ordered TaPTe0.75Se0.25 [C2, monoclinic]
functional: DFT (r2SCAN)
average volume per atom: 19.3 Å³/atom